Calculations on trigonal SrCd2As2 (P-3m1) with PET-MAD-S 1.6 (machine-learned potential) yield an atomic volume of 26 Å^3/atom.
Calculations on tetragonal Ta4Nb4Ru (I4/mmm) with PET-OMat-S (machine-learned potential) yield an atomic volume of 18 Å^3/atom.
Calculations on trigonal Zn2Al7 (P-31m) with MACE-MPA-0 (machine-learned potential) yield an atomic volume of 16 Å^3/atom.
Calculations on LaPdCuGa (R3m) with PBEsol yield an atomic volume of 20 Å^3/atom.